When TiLuO₃ (space group Pnma) is calculated with r2SCAN+U, the rms displacement u_rms of Lu along [100] at T = 298 K is 0.062 Å, the RMS atomic displacement (Lu, b axis, 298 K) is 0.079 Å, the √⟨u_c²⟩ of Lu at 298 K is 0.071 Å, the rms displacement u_rms of Ti along [100] at T = 298 K is 0.059 Å, the RMS atomic displacement (Ti, b axis, 298 K) is 0.062 Å and the √⟨u_c²⟩ of Ti at 298 K is 0.060 Å.

We ran r2SCAN+rVV10 on ordered GeSe₀.₅S₀.₅ (space group P2₁/m) and found that its rms displacement u_rms of Ge along [100] at T = 298 K is 0.129 Å, its RMS atomic displacement (Ge, b axis, 298 K) is 0.108 Å, its √⟨u_c²⟩ of Ge at 298 K is 0.123 Å, its rms displacement u_rms of Se along [100] at T = 298 K is 0.121 Å, its RMS atomic displacement (Se, b axis, 298 K) is 0.098 Å and its √⟨u_c²⟩ of Se at 298 K is 0.120 Å.

When ordered Ba₀.₂Sr₀.₈S (space group Immm) is calculated with r2SCAN+rVV10, the rms displacement u_rms of S along [100] at T = 298 K is 0.094 Å, the RMS atomic displacement (S, b axis, 298 K) is 0.095 Å and the √⟨u_c²⟩ of S at 298 K is 0.094 Å.

When Rh₃LaB₂ (space group P6/mmm) is calculated with DFT-r2SCAN, the √⟨u_c²⟩ of La at 298 K is 0.072 Å, the root mean square atomic displacement (La, ⊥ c, 298 K) is 0.092 Å, the √⟨u_c²⟩ of Rh at 298 K is 0.097 Å, the root mean square atomic displacement (Rh, ⊥ c, 298 K) is 0.062 Å, the √⟨u_c²⟩ of B at 298 K is 0.079 Å and the root mean square atomic displacement (B, ⊥ c, 298 K) is 0.088 Å.

When Cu₂BaO₂ (space group I4₁/amd) is calculated with DFT-r2SCAN, the √⟨u_c²⟩ of Ba at 298 K is 0.096 Å, the root mean square atomic displacement (Ba, ⊥ c, 298 K) is 0.109 Å, the √⟨u_c²⟩ of Cu at 298 K is 0.139 Å, the root mean square atomic displacement (Cu, ⊥ c, 298 K) is 0.116 Å, the √⟨u_c²⟩ of O at 298 K is 0.106 Å and the root mean square atomic displacement (O, ⊥ c, 298 K) is 0.127 Å.

When SnSi₂As₄ (space group P4̄2m) is calculated with DFT-r2SCAN, the √⟨u_c²⟩ of Sn at 298 K is 0.088 Å, the root mean square atomic displacement (Sn, ⊥ c, 298 K) is 0.099 Å, the √⟨u_c²⟩ of Si at 298 K is 0.103 Å, the root mean square atomic displacement (Si, ⊥ c, 298 K) is 0.094 Å, the √⟨u_c²⟩ of As at 298 K is 0.103 Å and the root mean square atomic displacement (As, ⊥ c, 298 K) is 0.098 Å.

When AlGeS (space group R-3m) is calculated with r2SCAN+rVV10, the √⟨u_c²⟩ of Al at 298 K is 0.109 Å, the root mean square atomic displacement (Al, ⊥ c, 298 K) is 0.100 Å, the √⟨u_c²⟩ of Ge at 298 K is 0.104 Å, the root mean square atomic displacement (Ge, ⊥ c, 298 K) is 0.110 Å, the √⟨u_c²⟩ of S at 298 K is 0.119 Å and the root mean square atomic displacement (S, ⊥ c, 298 K) is 0.095 Å.

When betaII-lithium iron silicate is calculated with r2SCAN+U, the rms displacement u_rms of Si along [100] at T = 298 K is 0.063 Å, the RMS atomic displacement (Si, b axis, 298 K) is 0.071 Å, the √⟨u_c²⟩ of Si at 298 K is 0.074 Å, the rms displacement u_rms of O along [100] at T = 298 K is 0.079 Å, the RMS atomic displacement (O, b axis, 298 K) is 0.085 Å and the √⟨u_c²⟩ of O at 298 K is 0.089 Å.

When BaMnS₂O₈ (space group R3̄) is calculated with r2SCAN+U, the √⟨u_c²⟩ of Ba at 298 K is 0.107 Å, the root mean square atomic displacement (Ba, ⊥ c, 298 K) is 0.093 Å, the √⟨u_c²⟩ of Mn at 298 K is 0.094 Å, the root mean square atomic displacement (Mn, ⊥ c, 298 K) is 0.092 Å, the √⟨u_c²⟩ of S at 298 K is 0.090 Å and the root mean square atomic displacement (S, ⊥ c, 298 K) is 0.079 Å.

We ran DFT-r2SCAN on Zn₄TeSe₂S (space group I4̄2m) and found that its √⟨u_c²⟩ of Zn at 298 K is 0.111 Å, its root mean square atomic displacement (Zn, ⊥ c, 298 K) is 0.111 Å, its √⟨u_c²⟩ of Te at 298 K is 0.096 Å, its root mean square atomic displacement (Te, ⊥ c, 298 K) is 0.094 Å, its √⟨u_c²⟩ of Se at 298 K is 0.094 Å and its root mean square atomic displacement (Se, ⊥ c, 298 K) is 0.094 Å.

We ran DFT-r2SCAN on Y₂O₆Se (space group I4₁/acd) and found that its √⟨u_c²⟩ of Y at 298 K is 0.067 Å, its root mean square atomic displacement (Y, ⊥ c, 298 K) is 0.066 Å, its √⟨u_c²⟩ of Se at 298 K is 0.055 Å, its root mean square atomic displacement (Se, ⊥ c, 298 K) is 0.073 Å, its √⟨u_c²⟩ of O at 298 K is 0.083 Å and its root mean square atomic displacement (O, ⊥ c, 298 K) is 0.088 Å.

When Zr₃Tl₂OF₁₂ (space group R3̄m) is calculated with DFT-r2SCAN, the √⟨u_c²⟩ of F at 298 K is 0.112 Å and the root mean square atomic displacement (F, ⊥ c, 298 K) is 0.108 Å.

When ZnBaSi₃O₈ (space group P1̄) is calculated with DFT-r2SCAN, the rms displacement u_rms of Ba along [100] at T = 298 K is 0.127 Å, the RMS atomic displacement (Ba, b axis, 298 K) is 0.091 Å, the √⟨u_c²⟩ of Ba at 298 K is 0.118 Å, the rms displacement u_rms of Zn along [100] at T = 298 K is 0.096 Å, the RMS atomic displacement (Zn, b axis, 298 K) is 0.088 Å and the √⟨u_c²⟩ of Zn at 298 K is 0.084 Å.

When olivine-type GdNaGeO₄ is calculated with DFT-r2SCAN, the rms displacement u_rms of Na along [100] at T = 298 K is 0.119 Å, the RMS atomic displacement (Na, b axis, 298 K) is 0.109 Å, the √⟨u_c²⟩ of Na at 298 K is 0.103 Å, the rms displacement u_rms of Gd along [100] at T = 298 K is 0.070 Å, the RMS atomic displacement (Gd, b axis, 298 K) is 0.072 Å and the √⟨u_c²⟩ of Gd at 298 K is 0.075 Å.

When scandium oxysulfide (Sc₂O₂S) (space group P3̄m1) is calculated with DFT-r2SCAN, the √⟨u_c²⟩ of Sc at 298 K is 0.066 Å, the root mean square atomic displacement (Sc, ⊥ c, 298 K) is 0.064 Å, the √⟨u_c²⟩ of O at 298 K is 0.069 Å, the root mean square atomic displacement (O, ⊥ c, 298 K) is 0.073 Å, the √⟨u_c²⟩ of S at 298 K is 0.069 Å and the root mean square atomic displacement (S, ⊥ c, 298 K) is 0.073 Å.

We ran DFT-r2SCAN on Ti₃O (space group P312) and found that its √⟨u_c²⟩ of Ti at 298 K is 0.062 Å, its root mean square atomic displacement (Ti, ⊥ c, 298 K) is 0.065 Å, its √⟨u_c²⟩ of O at 298 K is 0.065 Å and its root mean square atomic displacement (O, ⊥ c, 298 K) is 0.069 Å.